Computed values

Calculations on a Si dangling bond (backed by three C) with added SH near the interface of SiO2 on the polar faces of 4H-SiC (0.8 Å into the 4H-SiC from interface 1, the Si face, (0001), of 4H-SiC against SiO2) with r²SCAN (remark: one site in one model; the site was built around H, so may be tight; a lower structure may be missing; not checked against measurements) yield a binding energy (positive if bound) relative to a free SH radical (charge +1 before and after) of 0.43 eV.
With HISS, we obtain for a Si dangling bond (backed by one Ge, one O and one Si) with added SH near the interface of HfO2/SiO2 on Si0.75Ge0.25(001) strained to Si (0.6 Å into the Si0.75Ge0.25 from interface 1, the upper (001) face of Si0.75Ge0.25 against SiO2) (remark: one site in one model; the site was built around H, so may be tight; a lower structure may be missing; not checked against measurements) a binding energy (positive if bound) relative to a free SH radical (charge 0 before and after) of 2.80 eV, a binding energy (positive if bound) relative to a free SH radical (Fermi level at the VBM of Si0.75Ge0.25) of 2.45 eV, a binding energy (positive if bound) relative to a free SH radical (Fermi level at mid-gap of Si0.75Ge0.25) of 2.80 eV and a binding energy (positive if bound) relative to a free SH radical (Fermi level at the CBM of Si0.75Ge0.25) of 2.80 eV.
With HISS, we obtain for a Si dangling bond (backed by two Si and one O) with added SH near the interface of HfO2 on Si(001) (0.5 Å into the Si from interface 1, the upper (001) face of Si against HfO2) (remark: one site in one model; the site was built around H, so may be tight; a lower structure may be missing; the passivant also bonds to other atoms; not checked against measurements) a binding energy (positive if bound) relative to a free SH radical (charge 0 before and after) of 2.99 eV, a binding energy (positive if bound) relative to a free SH radical (Fermi level at the VBM of Si) of 2.56 eV, a binding energy (positive if bound) relative to a free SH radical (Fermi level at mid-gap of Si) of 2.99 eV and a binding energy (positive if bound) relative to a free SH radical (Fermi level at the CBM of Si) of 2.94 eV.
With r²SCAN, we obtain for a Si dangling bond (backed by three O) with added SH near the interface of SiO2 on Si(001) (3.1 Å into the amorphous SiO2 from interface 1) (remark: one site in one model; the site was built around H, so may be tight; a lower structure may be missing; not checked against measurements) a binding energy (positive if bound) relative to a free SH radical (charge 0 before and after) of 4.19 eV, a binding energy (positive if bound) relative to a free SH radical (Fermi level at the VBM of Si) of 4.19 eV, a binding energy (positive if bound) relative to a free SH radical (Fermi level at mid-gap of Si) of 4.19 eV and a binding energy (positive if bound) relative to a free SH radical (Fermi level at the CBM of Si) of 4.19 eV.
With HISS, we obtain for the SH-decorated oxygen vacancy close to the a-SiO2/a-InGaZnO4 interface in model 2 (0.5 Å into the amorphous InGaZnO4 from interface 1) (remark: one site in one model; includes a wider rearrangement of the stack; a lower structure may be missing; the passivant doesn't stay bonded at the defect; not checked against measurements) a binding energy (positive if bound) relative to a free SH radical (Fermi level at the VBM of amorphous InGaZnO4) of 0.85 eV and a binding energy (positive if bound) relative to a free SH radical (Fermi level at mid-gap of amorphous InGaZnO4) of 2.63 eV.